Q: What does DFT (r2SCAN) give for La and Ti on each other's sites in La2TiO5 (Pnma) (charge: 0)?
A: The energy cost of swapping two nearby atoms is 3.15 eV.

Q: What does DFT (r2SCAN) give for Rh and Si on each other's sites in Er2RhSi3 (P63/mmc) (charge: 0)?
A: The energy cost of swapping two nearby atoms is 1.48 eV.

Task: estimate the DFT (r2SCAN) result for Ga/Ru site exchange in GaRuO4 (P2_1/c, #14) (charge: 0).
Answer: energy cost of swapping two nearby atoms 0.36 eV

Q: What does DFT (r2SCAN) give for Mg/Zn site exchange in MgZn2O3 (Cc, #9) (charge: 0)?
A: The energy cost of swapping two nearby atoms is 0.02 eV.

Task: estimate the DFT (r2SCAN) result for In and Ni on each other's sites in PrNiIn4 (Cmcm) (charge: 0).
Answer: energy cost of swapping two nearby atoms 1.56 eV

Q: What does DFT (r2SCAN) give for Al and Si on each other's sites in kyanite (Al2SiO5) (P-1) (charge: 0)?
A: The energy cost of swapping two nearby atoms is 1.45 eV.

Task: estimate the DFT (r2SCAN) result for Ni/Pd site exchange in Ni7PdSi8 (P-1, #2) (charge: 0).
Answer: energy cost of swapping two nearby atoms -0.02 eV

Q: What does DFT (r2SCAN) give for Al/Y site exchange in Y10IrAl3 (P6_3/mmc, #194) (charge: 0)?
A: The energy cost of swapping two nearby atoms is 0.76 eV.